Calculated properties

compound & symmetry & case & method & result \\
\hline
SiGe & F-43m & recoiling Si atom, bonded to 4 Ge, 144-atom cell at 0 K, kicked along [1 1 0.17], 28° from pointing at a bonded neighbour, on a line that passes 0.5 Å from the Si atom 3.9 Å ahead, one trajectory after a recoil of 22.6 eV & r2SCAN molecular dynamics & E$_{kin}$ of the PKA at 3.64 fs 21.03 eV; E$_{kin}$ of the PKA at 5.53 fs 18.71 eV; E$_{kin}$ of the PKA at 7.56 fs 15.21 eV; E$_{kin}$ of the PKA at 11.11 fs 10.35 eV; E$_{kin}$ of the PKA at 16.4 fs 11.71 eV; E$_{kin}$ of the PKA at 25.16 fs 10.92 eV \\
alumina (Al$_{2}$O$_{3}$) & - & struck O lattice atom, corundum structure, bonded to 4 Al, 190-atom cell at 0 K, kicked along [1 -0.64 -0.36 -0.5], 54° from pointing at a bonded neighbour, on a line that passes 0.7 Å from the O atom 2.6 Å ahead, one trajectory after a recoil of 32.6 eV & r2SCAN molecular dynamics & E$_{kin}$ of the PKA at 2.84 fs 30.24 eV; E$_{kin}$ of the PKA at 3.98 fs 28.21 eV; E$_{kin}$ of the PKA at 5.75 fs 24.42 eV; E$_{kin}$ of the PKA at 8.28 fs 19.08 eV; E$_{kin}$ of the PKA at 12.66 fs 13.33 eV; E$_{kin}$ of the PKA at 18.85 fs 9.51 eV \\